* monoclinic hafnium(IV) oxide [P2_1/c], Zr incorporated on the Hf sublattice adjacent to Cu in an interstitial position, in the q = +3 charge state: r2SCAN meta-GGA (remark: such values missed their lab check) initial-state O 1s core-level binding-energy shift relative to the perfect crystal, averaged over 2 atoms 3.1 Å from the defect center 0.61 eV, initial-state O 1s BE shift vs. pristine bulk (one atom, 3.4 Å from defect center) 0.63 eV, initial-state O 1s BE shift vs. pristine bulk (one atom, 3.5 Å from defect center) 0.82 eV, initial-state O 1s BE shift vs. pristine bulk (one atom, 3.6 Å from defect center) 1.95 eV, initial-state O 1s BE shift vs. pristine bulk (one atom, 3.7 Å from defect center) 0.56 eV, initial-state O 1s BE shift vs. pristine bulk (one atom, 4.0 Å from defect center) 0.50 eV